Compound, Space group, System, Functional, Seebeck coefficient calculated with AMSET at 900 K and a hole concentration of 10¹⁹ cm⁻³ [uV/K], Peak thermoelectric power factor (PF) for holes calculated with AMSET at 900 K [μW/(cm K²)], "p-type PF_max (AMSET, best axis, 900 K) [μW/(cm K²)]", AMSET peak σS² along the most favorable axis divided by σS² along the least favorable axis at equal p-type doping and 900 K, Maximum p-type thermoelectric figure of merit at 900 K (assumed κL)
tin diselenide, Fd3̄m, "temperature: 900, bands: hse06, carriers: holes, doping: 19", "AMSET without the carriers' screening of phonons (r²SCAN's bands fitted to HSE06's, with spin-orbit coupling)", 603, 24.1, 24.1, 1.0, 1.41